{"compound": "PbDyCuS3", "space_group": "Pnma, #62", "method": "DFT-r2SCAN", "volume [Å³ per atom]": 22}
{"compound": "SrMg7P", "space_group": "I4mm", "method": "DFT-PBEsol", "net magnetic moment [μB per atom]": 0.0}
{"compound": "YZr2S4", "space_group": "C2/m, #12", "method": "DFT-r2SCAN", "volume [Å³ per atom]": 21}
{"compound": "BaB2S4", "space_group": "P4/nbm, #125", "system": "temperature: 300", "method": "Boltzmann equation in PET-MAD, on a structure that the potential relaxed and DFT didn't", "share of the lattice thermal conductivity that is tunnelling between modes at 300 K by the Boltzmann equation in a learned potential [%]": 2, "share of the heat-carrying phonons' scattering that is by four-phonon collisions at 300 K by the Boltzmann equation in a learned potential [%]": 4, "free path beyond which half of the heat is carried at 300 K by the Boltzmann equation in a learned potential [nm]": 22.2}
{"compound": "CsBOS", "space_group": "Cmc21, #36", "method": "r2SCAN+rVV10", "net magnetic moment [μB per atom]": 0.0}
{"compound": "LiSr3TaO6", "space_group": "R-3c", "method": "DFT-r2SCAN", "remark": "without LO-TO splitting", "highest zone-center phonon frequency [cm⁻¹]": 748}
{"compound": "NbO2(OCN)", "space_group": "Pc", "method": "DFT-r2SCAN", "static dielectric constant": 20}
{"compound": "CaSiBr", "space_group": "P-3m1, #164", "method": "r2SCAN+rVV10, for the best-conducting or the mean polarisation", "photon energy at which transitions between bands give an ε2 of 1 for the best-conducting or the mean polarisation [eV]": 1.29}
{"compound": "delta-ammonium bromide", "method": "DFT-HSE06", "computed least direct gap [eV]": 5.53}
{"compound": "Sr3SnS4", "space_group": "R3m, #160", "method": "r2SCAN+rVV10", "net magnetic moment [μB per atom]": 0.0}
{"compound": "NbI2Cl3", "space_group": "Pmmn, #59", "method": "r2SCAN+rVV10", "volume [Å³ per atom]": 36}
{"compound": "SrGaH5", "space_group": "R-3c", "method": "r2SCAN+rVV10", "density [g/cm³]": 3.59, "energy above competing phases [meV/atom]": 43, "cohesive energy [eV/atom]": 2.68}
{"compound": "calcium metaborate-I", "method": "r2SCAN+rVV10", "formation energy [eV per atom]": -2.9, "observed": "formation enthalpy -2022.1 kJ/mol (298 K)"}
{"compound": "Y2Mg3Pd", "space_group": "P4/mmm, #123", "method": "DFT-PBEsol", "net magnetic moment [μB per atom]": 0.0}
{"compound": "Cu3AlO2", "space_group": "P-3m1, #164", "method": "rev-vdW-DF2", "net magnetic moment [μB per atom]": 0.0}
{"compound": "LiBaLuS3", "space_group": "Cmcm, #63", "method": "HSE06+D3", "volume [Å³ per atom]": 22}
{"compound": "CaLuC4", "space_group": "I41/amd, #141", "method": "DFT-r2SCAN", "net magnetic moment [μB per atom]": 0.0}
{"compound": "Mg2AuZn3", "space_group": "P63/mmc, #194", "method": "r2SCAN, from the optical spectrum", "plasma energy of the free electrons [eV]": 6.07}
{"compound": "Ti6CO2", "space_group": "P-31m", "method": "DFT-r2SCAN", "formation energy [eV per atom]": -1.5}
{"compound": "mercurous molybdate (Hg2MoO4)", "space_group": "P2/c, #13", "method": "r2SCAN+rVV10", "net magnetic moment [μB per atom]": 0.0}
{"compound": "NaLi2Au", "space_group": "Fm-3m, #225", "method": "DFT-r2SCAN", "volume [Å³ per atom]": 18}
{"compound": "Rb2PbO2", "space_group": "P-1, #2", "method": "r2SCAN+rVV10", "mean electron effective mass [electron masses]": 0.81}
{"compound": "Hf4PtAg", "space_group": "P4/mmm", "method": "anisotropic Eliashberg theory in PBEsol", "superconducting temperature by anisotropic Eliashberg theory [K]": 0.4}
{"compound": "AlAsO4", "space_group": "I41md", "method": "DD-r2SCANH with spin-orbit coupling", "computed band gap [eV]": 4.1}
{"compound": "ReOs3Si3P", "space_group": "R3, #146", "method": "DFT-r2SCAN", "density [g/cm³]": 13.19, "cohesive energy [eV/atom]": 6.48}
{"compound": "RbCd2As2H", "space_group": "I4mm", "method": "DFT-r2SCAN", "volume [Å³ per atom]": 25}
{"compound": "BaPdAs", "space_group": "P-6m2, #187", "method": "r2SCAN+rVV10", "formation energy [eV per atom]": -1.1}
{"compound": "Li3SrGeN2", "space_group": "P21/m, #11", "system": "wavelength: 633, thickness: 10", "method": "r2SCAN+rVV10, for the best-conducting or the mean polarisation", "energy of the lowest plasmon for the best-conducting or the mean polarisation [eV]": 2.14, "photon energy at which transitions between bands give an ε2 of 1 for the best-conducting or the mean polarisation [eV]": 2.94}
{"compound": "germanium diphosphide (GeP2)", "space_group": "Cmc21, #36", "method": "DFT-r2SCAN", "net magnetic moment [μB per atom]": 0.0}
{"compound": "LiCuCl2", "space_group": "R-3m, #166", "method": "DFT-r2SCAN", "density [g/cm³]": 2.82, "energy above competing phases [meV/atom]": 68, "cohesive energy [eV/atom]": 3.29}
{"compound": "Zr2CSb", "space_group": "P63/mmc, #194", "method": "r2SCAN, from the optical spectrum", "plasma energy of the free electrons [eV]": 4.83}
{"compound": "Li2Ba2MoO6", "space_group": "R-3m", "method": "DFT-r2SCAN", "volume [Å³ per atom]": 13}